optB88-vdW//r2SCAN+rVV10 predicts that the reaction N-H* + MoCl5 → N-MoCl4* + HCl at a full inhibitor layer of 1,2-ethanedithiol (bound by ethanedithiol + NH2* → C2H5S2* + NH3; 3.4 per nm²) on amorphous Si3N4 surface with 4.3 NH2 nm⁻² and 4.3 NH nm⁻² (1.16 nm² of surface per supercell) (remark: not checked against measurements; its edge-sharing tetrahedra may be unusually reactive; one patch of a glass that a learned potential made; the reference layer relaxed to a lower form; the slab has a lower form) has a ΔETS (vs. separated reactants) of 1.03 eV, an activation barrier from the adsorbed state of 2.21 eV, a transition-state destabilization by the inhibitor (positive if raised), inhibited minus uninhibited surface at their respective best sites of 2.05 eV, a ΔEr for forming the adsorbed products from the non-interacting reactants of -0.07 eV and an overall energy change of reaction from isolated reactants to isolated products of -0.24 eV.

rev-vdW-DF2//r2SCAN+rVV10 gives the reaction O-Sn(NMe2)3* + O3 → O-Sn(NMe2)2(NMeCH2-OOOH)* (oxidant's insertion; following O-H* + Sn(NMe2)4 → O-Sn(NMe2)3* + HNMe2; the grafted Sn is bonded to one O of the surface) on hydroxylated α-cristobalite SiO2(101) with 4.9 single silanols per nm² (slab model with a 1.63 nm² lateral cell) (remark: not checked against measurements; a higher saddle may lie on the way; a lower path may exist; one determinant describes ozone poorly) a relative energy of the transition state (zero = separated reactants) of -0.51 eV and a reverse barrier relative to an intermediate state of 1.80 eV.

rev-vdW-DF2//r2SCAN+rVV10 predicts that the reaction O-H* + HfCp(NMe2)3 → O-Hf(C5H5)(NMe2)2* + HNMe2 (HfCp(NMe2)3 = (cyclopentadienyl)tris(dimethylamido)hafnium) at a full inhibitor layer of methanethiol (bound by MeSH + OH* → CH3S* + H2O; 3.3 per nm²), less one molecule per cell, on amorphous HfO2 with 6.7 OH per nm² (1.19 nm² cell) (remark: not checked against measurements; one patch of a glass that a learned potential made) has a ΔETS (vs. separated reactants) of -0.65 eV, an activation barrier from the adsorbed state of 0.39 eV, a transition-state destabilization by the inhibitor (positive if raised), inhibited minus uninhibited surface at their respective best sites of 0.76 eV and an overall energy change of reaction from isolated reactants to isolated products of -0.88 eV.

rev-vdW-DF2//r2SCAN+rVV10 gives the reaction [C8H20NSi]* + Hf(NMe2)4 → NMe2* + [C8H20NSi]Hf(NMe2)3* (Hf(NMe2)4 = tetrakis(dimethylamido)hafnium) at a full inhibitor layer of butyl(dimethylamino)dimethylsilane (bound by SiMe2(nBu)(NMe2) → SiC8H20N* + ½ H2; 2.0 per nm²), less one molecule per cell, on bare W(110) slab (1.48 nm² of surface per supercell) (remark: not checked against measurements; an unconfirmed saddle) a ΔETS (vs. separated reactants) of 1.46 eV and an activation barrier from the adsorbed state of 2.18 eV.